Calculated properties

Within rev-vdW-DF2, hexagonal IrTiGe (P6̄2c) is found to have a DOS near EF (about ±0.4 eV) of 0.454 states/eV per atom. An indium substitutional on zinc (In_Zn) in tetragonal ZnNi₆Mn (P4/mmm) (1 in 4) was studied in PBEsol, where its DOS near EF (about ±0.4 eV) equals 1.175 states/eV per atom, its spin polarisation of the electronic states near the Fermi level equals -3.34 %, its cell spin magnetic moment equals 21.18 μB and its maximum local spin moment equals 3.040 μB. tetragonal Zn₄Rh₅Mg (P4/mmm) was studied in r²SCAN (remark: doubtful: the average over energy may be far from the value at the Fermi level itself, and can even change the other way), where its DOS near EF (about ±0.4 eV) equals 0.719 states/eV per atom. A lutetium substitutional on scandium (Lu_Sc) in hexagonal Rh₂Sc₃Mg₃ (P6̄2m) (1 in 9) was studied in PBEsol, where its DOS near EF (about ±0.4 eV) equals 0.737 states/eV per atom. Within PBEsol, a platinum substitutional on niobium (Pt_Nb) (12-fold site) in tetragonal Nb₅Se₄ (I4/m) (10% Pt) is found to have a DOS near EF (about ±0.4 eV) of 0.525 states/eV per atom. An aluminum substitutional on silicon (Al_Si) (site 1 of 2) in trigonal Zr₂Si (P31m) (1 in 9) was studied in HSE06, where its DOS near EF (about ±0.4 eV) equals 0.584 states/eV per atom. Within PBEsol, a scandium substitutional on vanadium (Sc_V) in A15 AuV₃ (1 in 24) is found to have a DOS near EF (about ±0.4 eV) of 1.344 states/eV per atom. A neutral zirconium-on-palladium antisite defect (Zr_Pd) (site 3 of 4) in tetragonal Pd₉ZrHf₂ (P4/mmm) (24-atom cell) was studied in r²SCAN (remark: doubtful: the average over energy may be far from the value at the Fermi level itself, and can even change the other way), where its DOS near EF (about ±0.4 eV) equals 0.371 states/eV per atom. A cobalt substitutional on palladium (Co_Pd) in orthorhombic Sn₅Pd (Fmmm) (1 in 4) was studied in HSEsol, where its DOS near EF (about ±0.4 eV) equals 0.424 states/eV per atom. An aluminum substitutional on tin (Al_Sn) (next to 6 In and 6 Sn) in orthorhombic Sn₅In₇ (Pmm2) (10% Al) was studied in mBEEF (remark: doubtful), where its DOS near EF (about ±0.4 eV) equals 0.412 states/eV per atom. Within PBEsol, orthorhombic Cu₄AuAgI₄Br₄ (Imm2) is found to have a DOS near EF (about ±0.4 eV) of 0.753 states/eV per atom and a ΔH_mix relative to AgCu₂I₂Br₂ (Cmm2) and AuCu₂I₂Br₂ (Cmm2) of -0.217 meV atom⁻¹. tetragonal Cu₃PdBa₂Sb₄ (P4̄m2) was studied in r²SCAN+SOC (remark: doubtful), where its DOS near EF (about ±0.4 eV) equals 0.371 states/eV per atom. Within rMS-RPBEl, rhombohedral PtY₈Se₃S₄ (R3̄m) is found to have a DOS near EF (about ±0.4 eV) of 0.464 states/eV per atom. Re substituting for Ir in IrO2 (P42/mnm) (1 in 8) was studied in rMS-RPBEl, where its DOS near EF (about ±0.4 eV) equals 0.458 states/eV per atom, its spin polarisation of the electronic states near the Fermi level equals -4.39 % and its maximum local spin moment equals 0.508 μB. A silicon substitutional on carbon (Si_C) in rhombohedral Y₂CS (R3̄m) (1 in 7) was studied in PBEsol, where its DOS near EF (about ±0.4 eV) equals 0.205 states/eV per atom. tetragonal Bi₄Ag₃YBa₂ (P4̄m2) was studied in TM, where its DOS near EF (about ±0.4 eV) equals 0.425 states/eV per atom. A neutral vacancy on the germanium sublattice (V_Ge) (site 3 of 15) in triclinic Ge₁₅C (P1) (32-atom cell) was studied in GFN1-xTB (tight binding), where its DOS near EF (about ±0.4 eV) equals 0.320 states/eV per atom. trigonal Al₃CuNiPdY₃ (P3) was studied in vdW-DF-C09, where its DOS near EF (about ±0.4 eV) equals 0.706 states/eV per atom. A sulfur substitutional on tellurium (S_Te) (next to 1 Ti and 2 Zr) in monoclinic TiZrTe₄ (P2/m) (1 in 16) was studied in r²SCAN, where its DOS near EF (about ±0.4 eV) equals 0.377 states/eV per atom. Within r²SCAN+SOC, a zirconium substitutional on tungsten (Zr_W) (next to 1 Ge and 9 Si) in orthorhombic MoW₃GeSi₇ (Imm2) (1 in 9) is found to have a DOS near EF (about ±0.4 eV) of 0.198 states/eV per atom. SnGe8C (Cm) was studied in BEEF-vdW, where its DOS near EF (about ±0.4 eV) equals 0.119 states/eV per atom. Within LDA, rhombohedral GeP (R3̄m) is found to have a DOS near EF (about ±0.4 eV) of 0.075 states/eV per atom. A hafnium substitutional on titanium (Hf_Ti) in tetragonal W₂V₅Ti (I4/mmm) (1 in 4) was studied in GAM, where its DOS near EF (about ±0.4 eV) equals 1.416 states/eV per atom. A cobalt substitutional on manganese (Co_Mn) in G-phase Al₁₂Mn (1 in 4) was studied in r²SCAN+rVV10, where its DOS near EF (about ±0.4 eV) equals 0.281 states/eV per atom.